First-principles data

rhombohedral GaZn2Ag (R3m) was studied in optB86b-vdW (remark: doubtful: it includes the strain energy of another functional's geometry), where its energy of formation equals 0.0 eV per atom.